crystal	symmetry	case	theory	remark	result
Cu2Al3	P-3m1, No. 164	interstitial Cl atom, displacing one Cu atom from its lattice site	RPBE	not checked against measurements; a lower pair with a displaced host atom isn't counted	defect formation energy relative to the lowest-energy Cl site at the Cu-rich limit where a native defect becomes spontaneous 0.00 eV; defect formation energy relative to the lowest-energy Cl site at the Al-rich limit where a native defect becomes spontaneous 0.22 eV; E_f − E_f,min for Cl sites at mid-range chemical potentials 0.06 eV
PtAl2	Fm-3m	added Cl atom, having taken the site of one Pt, which it pushed off	PBEsol	not checked against measurements	defect formation energy relative to the lowest-energy Cl site at the Pt-rich limit where a native defect becomes spontaneous 0.00 eV; defect formation energy relative to the lowest-energy Cl site at the Al-rich limit where a native defect becomes spontaneous 1.15 eV; E_f − E_f,min for Cl sites at mid-range chemical potentials 0.55 eV